Computed values

crystal; space group; theory; result
Ba2ZnPtO6; Fm-3m; r²SCAN; "magnetic polarization J 0.18 T; spin polarization at E_F -100 %"
RbKCd2P2; P-3m1; r2SCAN+rVV10; V/N 28.2 Å³ per atom